DFT results

With HSE06, we obtain for AlYGeO5 (space group Pbam, #55) a computed band gap Eg of 6.0 eV.
With r2SCAN+rVV10, we obtain for BiIn2Te (space group I41/amd, #141) an elongation of the Wulff polyhedron of 1, a degree of flatness of the equilibrium particle shape of 1.06, a weighted surface energy of the Wulff shape of 0.46 J/m^2, an energy of formation of a 5 nm nanocrystal of -0.097 eV per atom, a Wulff shape sphericity Ψ of 0.90 and a proportion of the equilibrium crystal habit covered by {001} faces of 28.9 %.
With r²SCAN, we obtain for Sn3Zn4CuP16O48 (space group P1, #1) (remark: the magnetic order is undecided) a net magnetization of 0.0 μB per atom.
With r²SCAN, we obtain for Ga9Zn2La3(011) surface (space group Immm, #71) a surface formation energy of 0.9 J/m^2.
With r2SCAN with spin-orbit coupling, we obtain for stannite-type CdCu2SiTe4 a ΔSO (r2SCAN+SOC) of 0.516 eV, a r2SCAN spin splitting at the valence band maximum of 0.000 meV, a VBM k-linear spin-splitting strength (r2SCAN+SOC) of 0.11 eV Å, a r2SCAN Rashba fraction of the VBM spin texture of 0.00 % and a r2SCAN share of the spin texture along one axis near the VBM of 50 %.
With r²SCAN, we obtain for Sc31GaO64 (space group Cm, #8) a net magnetization of 0.0 μB per atom.
With HSE06, we obtain for BeZnSe2 (space group Pna21, #33) a computed band gap Eg of 3.7 eV.
Calculations on the neutral point defect V_Se in RuTeSe (space group P213, #198) (under selenium-rich conditions) with r2SCAN+rVV10 yield an E_form of 3.7 eV.
With r2SCAN+rVV10, we obtain for Bi2SnGa4Te (space group I-42m, #121) (remark: with spin-orbit coupling) a signed distance to the hull of all other phases (positive above) of 41 meV/atom.
With r²SCAN, we obtain for Fe2LaGe2 (space group I4/mmm, #139) a minimum site-exchange energy of two unlike atoms of 1.71 eV.
Calculations on In2NbTi3N2(0001) surface (space group P3m1, #156) with the study of adsorption in HSE06+D4 (starting from r2SCAN's structures) yield a H adsorption energy (HSE06+D4) of -1.39 eV.
Calculations on GaReGe(110) surface (space group I4mm, #107) (slab: large) with r²SCAN yield an adsorption energy E_ads of H at the r2SCAN level of -0.889 eV.
Calculations on orthorhombic GaLiSe2 with r2SCAN+rVV10 yield a volumetric mass density of 4.22 g cm⁻³, a signed distance to the hull of all other phases (positive above) of -73 meV/atom and an atomisation energy per atom of 3.55 eV per atom. Experiment gives it a density of 4.24 g/cm³ (single crystal, calculated from X-ray cell).
Calculations on Zr3Ho4O12 (space group P-1, #2) with HSE06 (remark: 4f levels left out) yield a computed direct gap Eg^dir of 5.99 eV and a computed band gap with SOC of 5.84 eV.
Calculations on AlNa3Se3 (space group P21/c, #14) with DD-r2SCANH with spin-orbit coupling yield a computed band gap Eg of 4.6 eV.
With r²SCAN, we obtain for Nb2BaCs2O7(001) surface (space group C2/m, #12) a surface formation energy of 0.1 J/m^2.